DFT results

DFT-r2SCAN predicts that Ag5Au4Al (space group P4/m, no. 83) has a G of 20 GPa and an elastic modulus of 56 GPa.
r²SCAN+rVV10 gives Ca2Ir (space group Fm-3m) a G of 22 GPa and an elastic modulus of 57 GPa.
band alignment in G0W0 (on r²SCAN's bands) predicts that the (001) facet of Cs2Pt(TeO3)Cl2 (space group P-1, no. 2) has a G₀W₀ ionization energy (IE) of the lowest-energy facet of 6.03 eV and an EA (G0W0) of 2.10 eV.
DFT-HSE06 predicts that HoY3Ti4O14 (space group C2/c, no. 15) (remark: 4f levels left out) has a computed bandgap of 4.49 eV.
r²SCAN+rVV10 predicts that the (100) surface of Gd2IrTe (space group Pnma) has a surface energy per unit area of 0.67 J/m2.
r²SCAN+rVV10 predicts that Ca2La12PtTe13 (space group R-3, no. 148) has a B0 of 54 GPa.
DFT-r2SCAN predicts that a neutral missing Ni atom (v_Ni) in WNiPt (space group Pnma, no. 62) has a change in net spin moment caused by a single vacancy of 0.00 μB.
DFT-r2SCAN gives the (10-11) facet of Zr6CuAu2 (space group P-62m, no. 189) a surface energy per unit area of 1.66 J/m2.
r²SCAN+rVV10 predicts that Sr3IrO6 (space group Ia-3, no. 206) has a formation energy from the elements of -2.20 eV/atom.
DFT-r2SCAN gives the (112) surface of Ni2Cu4InSb (space group P-4m2) (remark: on (112), next to Ni) an energy of the H2 dissociation transition state with the r2SCAN functional of -0.20 eV.
r²SCAN+rVV10 predicts that the (001) facet of Rb2C14Te3 (space group P1, no. 1) has a surface energy per unit area of 0.10 J/m2.
DD-RSH-CAM with spin-orbit coupling predicts that BiGaO3 (space group Cmc2_1, no. 36) has a computed Eg^dir − Eg (DD-RSH-CAM) of 0.03 eV.
DFT-r2SCAN gives Ta3VNi2 (space group Fmm2, no. 42) a mass per unit volume of 13.24 g/cm³, a ΔE vs. competing phases of 61 meV atom⁻¹, a cohesive energy Ec of 6.49 eV/atom and an electronic density of states at the Fermi level N(EF) of 0.95 per eV per atom.
r²SCAN+rVV10 gives the (111) facet of PtP4F12 (space group I-43m, no. 217) a surface energy per unit area of 0.12 J/m2.
GW (G0W0 from r²SCAN) gives Be2C (space group Fm-3m, no. 225) (start: r²SCAN) a computed bandgap of 2.22 eV.
r²SCAN+rVV10 gives NaAlS2 (space group R-3m, no. 166) a formation energy from the elements of -1.41 eV/atom.
DFT-r2SCAN gives Cu2NiSi (space group Cmce, no. 64) a G of 57 GPa and an elastic modulus of 153 GPa.
DFT-r2SCAN predicts that CuAsTe (space group Pnma, no. 62) has a G of 23 GPa and an elastic modulus of 61 GPa.
r²SCAN+rVV10 gives the (201) facet of Mg3Rh2Cu2CdSb4 (space group Pm, no. 6) a surface energy per unit area of 0.81 J/m2.
G0W0 with spin-orbit coupling gives ZnGeO3 (space group P3112) a computed bandgap of 4.69 eV.
r²SCANh gives Ga12Sn5SiO30 (space group Amm2, no. 38) a computed bandgap of 3.81 eV.
r²SCAN+rVV10 predicts that the (10-11) facet of Pd3Cu2Au4Sn (space group R-3m, no. 166) has a surface energy per unit area of 1.56 J/m2.
r²SCAN+U gives K2CuV2O8 (space group P4bm, no. 100) a net magnetic moment μ of 0.00 μB/atom.
DFT-r2SCAN gives the (102) surface of BeGaAsTe (space group I212121) a surface energy per unit area of 0.59 J/m2.